DFT results

When AgBiTe2 in Fd-3m (element: Ag) is calculated with PBEsol, harmonic, the single-axis r.m.s. vibration amplitude of silver at 298 K calculated with the PBEsol functional is 0.144 Å.